## aqueous species Ru(C2H3N3)2(H2O)4²⁺, octahedral, singlet, ligand bound by 2 ring N, protonated at ring N ×2; ligand, in any protonation state: 1,2,4-triazole
B3LYP-D4/C-PCM with no outer waters results
shortest bond length from Ru to the ligand's ring N: 2.018 Å
longest bond length from Ru to the ligand's ring N: 2.036 Å
shortest Ru–OH2 bond length: 2.138 Å
d_max(Ru–OH2): 2.181 Å